Co₂P (dicobalt phosphide) (Fm3̄m, No. 225) by the RPA on formation and cohesion (on r2SCAN's orbitals) (remark: from ferromagnetic hcp Co) => energy of formation from the elements within the RPA -0.41 eV atom⁻¹ [observed: Co2P (Pnma): formation enthalpy -44.8 kcal/mol (298 K)]
SrLaC4 (I41/amd) by the RPA on formation and cohesion (on r2SCAN's orbitals) => energy of formation from the elements within the RPA -0.23 eV atom⁻¹